We ran optB88-vdW on V3Mo4 [I4/mmm, #139] (under biaxial strain of +1.5% in the (110) plane) and found that its density of states within about 0.2 eV of the Fermi level is 0.645 states/eV per atom.
We ran r2SCAN+D3(BJ) on P2S7 [P-1] and found that its energy of formation is -0.27 eV/atom.
We ran DFT-r2SCAN on CaFe2BiO6 [R3, #146] (FM) and found that its density of states within about 0.2 eV of the Fermi level is 0.167 states/eV per atom and its largest spin moment on one atom is 3.832 μB.
We ran MACE-MPA-0 (machine-learned potential) on HfAuZn4 [P6/mmm] (-1.6% uniaxial strain along [0001]) and found that its energy relative to the unstrained cell is 1.544 meV/atom and its uniaxial stress, positive in tension is -1.940 GPa.
We ran SevenNet-0+D3(BJ) (machine-learned potential) on C9H14F6N2O4 [P21, #4] and found that its volume is 9.1 Å³/atom.
We ran SevenNet-l3i5 (machine-learned potential) on Ba2SO [Pmma] (P2/m order with 50% unlike pairs) (remark: doubtful: a label or description may not fit the structure that was computed) and found that its energy relative to the Pnnm order is -4.089 meV/atom.
We ran DFT (LDA) on FeCoPtPd [Pmmm, #47] (remark: doubtful: it includes the strain energy of another functional's geometry) and found that its energy of formation is -0.04 eV/atom.
We ran evGW0@r2SCAN on ferroelectric thiourea (CH4N2S) and found that its calculated smallest direct gap is 6.349 eV.
We ran SevenNet-l3i5 (machine-learned potential) on LuScCu2O2Se2 [P4mm] (at 5 GPa) and found that its volume is 14.8 Å³/atom.
When C17H15PO4 [P1, #1] is calculated with r2SCAN+D3(BJ), the volume is 9.3 Å³/atom.
When RbLiH2Br2Cl2 [C2, #5] (uniaxial [010] strain of -2.4%) is calculated with revTPSS, the calculated band gap is 4.92 eV.
We ran DFT-PBEsol on SiSn [P63mc, #186] and found that its volume is 26.9 Å³/atom.
We ran r2SCAN+D3(BJ) on Bi4Se3Te3 [R3m, #160] and found that its energy of formation is -0.36 eV/atom.
When Mg2PdAl [P4/mmm, #123] (-3.6% [100] uniaxial strain, lateral dimensions fixed) is calculated with DFT-HSE06, the calculated band gap is 0.00 eV.
When La4NbAs2Te [P2/m, #10] is calculated with DFT-r2SCAN, the energy of formation is -0.92 eV/atom.
We ran DFT-PBEsol on RuCuO3 [R-3] and found that its energy of formation is -0.80 eV/atom.
We ran GAM on CsBe2I5 [C2] and found that its shear modulus (Hill average) is 5.06 GPa, its Young's modulus (Hill average) is 12.90 GPa, its Poisson's ratio (Hill average) is 0.275, its longitudinal speed of sound in a polycrystal is 2.043 km/s and its transverse speed of sound in a polycrystal is 1.137 km/s.
When Co6NiTa2V2 [P3m1, #156] is calculated with DFT-r2SCAN, the lattice constant a is 3.977 Å, the lattice constant c is 9.839 Å, the density is 10.79 g/cm³, the mean distance to the nearest neighbour is 2.366 Å, the shortest distance from Co to its first shell of neighbours is 2.295 Å and the longest distance from Co to its first shell of neighbours is 2.747 Å.
We ran DFT-PBEsol on Mn4PdFe [Amm2, #38] (remark: doubtful) and found that its net moment is 0.22 μB/atom.
When NbMo2Se2Te4 [P3m1, #156] is calculated with BEEF-vdW, the density of states within about 0.2 eV of the Fermi level is 0.562 states/eV per atom.
When CsRbV2N4 [F-43m, #216] is calculated with PET-OMat-S (machine-learned potential), the volume is 18.3 Å³/atom.
When Ga5Al3Se7S [P3m1, #156] (P = 1.5 GPa) is calculated with rev-vdW-DF2, the volume is 23.5 Å³/atom.
When C4H10Se [P1, #1] (under biaxial strain of +1% in the (010) plane) is calculated with DFT-r2SCAN (remark: doubtful), the mean electron mass is 1.08 m_e.
When TiWCo4Ag2 [P-4m2, #115] is calculated with DFT (LDA), the energy of formation is 0.14 eV/atom.